We ran HSE06-D3(BJ)//r2SCAN+rVV10 on the reaction O-Mo(NtBu)2(NMe2)* + H → O-Mo(NtBu)2* + HNMe2 (ligand's removal by a hydrogen atom; following O-H* + Mo(NtBu)2(NMe2)2 → O-Mo(NtBu)2(NMe2)* + HNMe2; the grafted Mo is bonded to one O of the surface) on α-cristobalite SiO2(101) with 4.9 Q3 silanols (single Si-OH) per nm² (1.63 nm² surface cell) (remark: not checked against measurements; the surface has already gained unpaired spins) and found that its adsorption energy before reaction (negative if bound) is -0.80 eV.
We ran LAK on r2SCAN geometries on an O atom (bonded to 1 In and 2 Ga; 2.29 Å from the defect) at an O vacancy holding two H (charge +2; as one H on metal and a hydroxyl; the missing O was bonded to 1 In, 1 Ga and 1 Zn; nearest metals Zn at 1.9 Å, In at 2.1 Å, Ga at 2.7 Å, Zn at 3.4 Å and Zn at 3.4 Å) in underdense amorphous InGaZnO4 of density 5.53 g/cm³ (remark: such values missed their lab check; a learned potential made the glass) and found that its quadrupole coupling C_Q of ¹⁷O is 4.85 MHz.
When interstitial H near the interface of amorphous Al2O3 on amorphous In3GaZn2O8 (6.8 Å into the amorphous In3GaZn2O8 from interface 2, bonded to 1 O at charge +1, bonded to 1 In + 1 Zn at charge -1) is calculated with TASK (remark: one site in one model; shallow levels aren't counted), the stable charge across the gap of amorphous In3GaZn2O8 is 1 e.
When the reaction CH3NC(CH3)NC* + O* → CH2NC(CH3)NC* + OH* on Ir(111) is calculated with harmonic transition-state theory on optB88-vdW//rev-vdW-DF2 (remark: the same calculation in rev-vdW-DF2 missed its lab check on barriers), the log10 of the forward rate constant in s⁻¹ (200 °C, per site at unit coverages) is 0.4, the log10 of the forward rate constant in s⁻¹ (300 °C, per site at unit coverages) is 2.5, the log10 of the forward rate constant in s⁻¹ (400 °C, per site at unit coverages) is 4.0 and the log10 of the backward rate constant in s⁻¹ (300 °C, per site at unit coverages) is 1.9.
When one Kr atom in organosilicate glass (SiCOH) with 25% of its bridges as Si-CH2-Si (Si32C16O48H32 model) (one cell's bottleneck, ring composition 8 Si, 2 C, 6 O, center 1.7 Å from the nearest unperturbed host atom, shortest guest–host distance 2.77 Å (Kr–H)) is calculated with PBE0-D3(BJ) on r2SCAN+rVV10 geometries (remark: not checked against measurements; the glass is a bond-switching model), the barrier to permeation (highest point of the easiest path through the glass, relative to the free gas) is 0.93 eV and the barrier to diffusion (highest point of the easiest path through the glass, relative to the lowest site) is 1.18 eV.
We ran ωB97M-V//ωB97X-D3(BJ) on the gas-phase fragmentation of ReOBr⁺ to Br⁺ and neutral ReO (remark: not checked against measurements; a ground state's spin is unsure; lacks the spin-orbit correction) and found that its dissociation energy at 0 K is 7.07 eV.
We ran r2SCAN meta-GGA on an O atom (bonded to 2 In and 1 Ga; to 3 In and 1 Ga without the defect; 3.88 Å from the defect) at an O vacancy (charge +2; the missing O was bonded to 2 In and 1 Ga; nearest metals In at 2.3 Å, Ga at 2.4 Å, In at 2.4 Å, In at 2.7 Å and Ga at 3.5 Å) in a-InGaZnO (In:Ga:Zn = 2:1:1) (remark: such values missed their lab check; a learned potential made the glass; includes a lasting rearrangement of the glass; the sign means little, as η is near 1) and found that its quadrupole coupling C_Q of ¹⁷O is 4.94 MHz and its field-gradient asymmetry η is 0.97.
When Br⁻ formation from gaseous RuClBr by electron-induced ion-pair dissociation, leaving RuCl⁺ is calculated with PBE0-D3(BJ)//ωB97X-D3(BJ) (remark: not checked against measurements), the thermochemical threshold energy at 0 K is 8.35 eV.
We ran r2SCAN+rVV10//rev-vdW-DF2 on CH3CHC(C)O* + O* → CH2CHC(C)O* + OH* on Mo(321) (remark: not checked against measurements) and found that its reaction energy (each species adsorbed separately) is -0.01 eV.
We ran RPBE//r2SCAN+rVV10 on AlN(10-10), with one OH on each top Al and one H on each top N, after adsorbing 8.6 HCl per nm² (0.93 nm² surface cell) (remark: a rebuilt layer, which a real surface needn't reach; the starting surface has a lower form) and found that its shift of the vacuum level from the unmodified surface (against the potential deep in the slab) is 1.49 eV.
When Mg/Si co-doped zinc-blende AlN (8.33% Mg and 8.33% Si, as fractions of cation sites) (cell and ions relaxed to zero stress, single Al40Mg4Si4N48 SQS cell) is calculated with DFT (PBEsol) (remark: not checked against measurements), the lattice constant a is 4.383 Å.
We ran r2SCAN + Boltzmann transport with a constant mean free path on Co2YSi2 (space group I4/mmm, #139) (at the r2SCAN equilibrium geometry) (remark: not checked against measurements) and found that its transverse orbital magnetoresistance Δρ/ρ (averaged over three axes, with field times mean free path at 100 T nm) is 0.56 %, its transverse orbital magnetoresistance Δρ/ρ (averaged over three axes, with field times mean free path at 1000 T nm) is 18 %, its longitudinal orbital magnetoresistance Δρ/ρ (averaged over three axes, with field times mean free path at 100 T nm) is 0.20 % and its longitudinal orbital magnetoresistance Δρ/ρ (averaged over three axes, with field times mean free path at 1000 T nm) is 9.8 %.
We ran rev-vdW-DF2 on Hf(MeCp)2Me(OMe) adsorbed on bare Co(0001) (molecular adsorbate, areal density 0.68 nm⁻²) (remark: at best metastable, as a reacted form is lower in r2SCAN+rVV10) and found that its shortest bond from adsorbate C to surface Co is 2.21 Å.
When polar Pca2₁ ZrO2 containing Zn on 3.12% of cation sites together with compensating O-site vacancies on 1.56% of O sites (cell and ions relaxed to zero stress, single Zr31ZnO63 SQS cell) is calculated with DFT-LDA (remark: not checked against measurements), the Hill bulk modulus is 214 GPa and the Hill shear modulus is 101 GPa.
We ran ωB97M-V//ωB97X-D3(BJ) on gaseous RuH2(PF3)2 (name: dihydridobis(trifluorophosphine)ruthenium) (remark: not checked against measurements) and found that its vertical ionization energy is 8.98 eV, its adiabatic ionization energy (the cation is rearranged) is 8.17 eV, its vertical electron affinity is 0.97 eV and its adiabatic electron affinity is 1.99 eV.
We ran RPBE on rescaled r2SCAN geometries on H bound to the Si vacancy in VSi2 (space group P6222, #180) (remark: not checked against measurements) and found that its log10 of the vacancies per host atom needed to trap half of the H (100 °C) is -13.9, its log10 of the vacancies per host atom needed to trap half of the H (400 °C) is -8.0 and its log10 of the vacancies per host atom needed to trap half of the H (800 °C) is -5.3.